DFT results

- PbLiTeF (space group No. 129): DFT-PBEsol C33 57.00 GPa, C44 23.52 GPa, ν_VRH 0.303, polycrystalline longitudinal sound velocity 3.268 km/s, polycrystalline transverse sound velocity 1.737 km/s, elastic-constant Debye temperature TD 208.2 K
- V3CrC4 (space group P4/mmm): HSEsol C33 782.0 GPa, C44 223.0 GPa, ν_VRH 0.222, polycrystalline longitudinal sound velocity 10.61 km/s, polycrystalline transverse sound velocity 6.338 km/s, elastic-constant Debye temperature TD 1028 K
- ZnLiRbTe2 (space group No. 119), fixed KLiZnTe2 cell: DFT (LDA) C33 55.17 GPa, C44 18.09 GPa, ν_VRH 0.274, polycrystalline longitudinal sound velocity 3.414 km/s, polycrystalline transverse sound velocity 1.904 km/s, elastic-constant Debye temperature TD 213.4 K
- CoRu2MgC (space group No. 123): DFT-r2SCAN C33 403.2 GPa, C44 114.3 GPa, ν_VRH 0.259, polycrystalline longitudinal sound velocity 7.096 km/s, polycrystalline transverse sound velocity 4.046 km/s, elastic-constant Debye temperature TD 581.9 K
- Pt2HfY (space group No. 123): SOGGA C33 202.5 GPa, C44 37.61 GPa, ν_VRH 0.375, polycrystalline longitudinal sound velocity 3.737 km/s, polycrystalline transverse sound velocity 1.673 km/s, elastic-constant Debye temperature TD 210.0 K
- RuIrScB2 (space group No. 119): DFT-PBEsol C33 256.5 GPa, C44 85.71 GPa, ν_VRH 0.305, polycrystalline longitudinal sound velocity 5.876 km/s, polycrystalline transverse sound velocity 3.113 km/s, elastic-constant Debye temperature TD 452.6 K
- AlPGeS (space group No. 156), fixed AlPSiS cell: HSE06+D3 C33 29.39 GPa, C44 4.07 GPa, ν_VRH 0.277
- beta-Cr2N (space group P-31m): DFT-r2SCAN C33 432.6 GPa, C44 176.8 GPa, ν_VRH 0.290, polycrystalline longitudinal sound velocity 8.627 km/s, polycrystalline transverse sound velocity 4.688 km/s, elastic-constant Debye temperature TD 736.0 K
- CoW4Nb5 (space group No. 123): DFT-PBEsol (remark: not the ground state; doubtful) C33 376.9 GPa, C44 55.94 GPa, ν_VRH 0.358, polycrystalline longitudinal sound velocity 5.125 km/s, polycrystalline transverse sound velocity 2.409 km/s, elastic-constant Debye temperature TD 320.4 K
- Hg4SrGe3 (space group No. 123): DFT-HSE06 C33 69.29 GPa, C44 21.68 GPa, ν_VRH 0.362
- PbBa2S3 (space group No. 164): WC C33 73.71 GPa, C44 39.52 GPa, ν_VRH 0.277, polycrystalline longitudinal sound velocity 4.016 km/s, polycrystalline transverse sound velocity 2.231 km/s, elastic-constant Debye temperature TD 238.6 K
- wurtzite magnesium sulphide (space group No. 186), initially wurtzite: DFT-PBEsol C33 77.88 GPa, C44 17.68 GPa, energy difference ΔE with respect to the P63mc phase -8.45 meV atom⁻¹, ν_VRH 0.361, polycrystalline longitudinal sound velocity 6.279 km/s, polycrystalline transverse sound velocity 2.927 km/s
- Cu8Au (space group No. 139): DFT-PBEsol C33 209.1 GPa, C44 84.29 GPa, ν_VRH 0.352, polycrystalline longitudinal sound velocity 4.737 km/s, polycrystalline transverse sound velocity 2.261 km/s, elastic-constant Debye temperature TD 330.8 K
- SnAg2Mg (space group No. 123): DFT (LDA) C33 122.3 GPa, C44 29.23 GPa, ν_VRH 0.370, polycrystalline longitudinal sound velocity 3.918 km/s, polycrystalline transverse sound velocity 1.778 km/s, elastic-constant Debye temperature TD 226.2 K
- GaInCu2Se4 (space group No. 82): SOGGA C33 32.43 GPa, C44 5.25 GPa, ν_VRH 0.317, polycrystalline longitudinal sound velocity 2.689 km/s, polycrystalline transverse sound velocity 1.391 km/s, elastic-constant Debye temperature TD 161.7 K
- AgKC2 (space group No. 131): DFT-r2SCAN C33 14.59 GPa, C44 1.93 GPa, ν_VRH 0.306